DFT results

TPSS predicts that ordered Sn0.5Si0.5O2 (space group Pc) (biaxial ε∥ = -2%, (001) plane) (remark: doubtful) has a hole effective mass (harmonic mean over directions) of 5.088 m₀.
PBEsol gives HfN4Nb3 (space group Pmm2) (biaxial ε∥ = +1.5%, (010) plane) a length of lattice vector a of 3.036 Å, a unit-cell edge length b of 5.438 Å, a c lattice constant of 5.266 Å, a mass density of 9.804 g/cm³, a mean nearest-neighbour (NN) spacing of 2.207 Å and a smallest first-neighbour distance of nitrogen of 2.192 Å.
r2SCAN+rVV10 predicts that Ge4Se3Te (space group Pm) (-3% biaxial strain in the (001) plane) has an elastic strain energy of 14.70 meV per atom and a mean in-plane stress σ∥ (positive = tensile) of -3.289 GPa.
optB86b-vdW gives ClPW (space group P-6m2) a DOS within ~0.2 eV of EF of 0.640 states/eV per atom.
LDA predicts that α-germanium(II) telluride (space group R3m) (biaxial ε∥ = +0.75%, (0001) plane) has a lowest Γ-point phonon frequency excluding acoustic modes (imaginary reported as negative) of 62.20 cm⁻¹.
PBE predicts that CoIrSi2 (space group P21) (remark: without LO-TO splitting) has an ω_max(Γ) of 403 cm⁻¹.
HSE03 predicts that ZnSeO4 (space group Pnma) has a calculated electronic band gap of 3.77 eV.
WC predicts that CoHfNi2Si4 (space group Pm) (uniaxial [100] strain of -1%) has a calculated electronic band gap of 0.00 eV.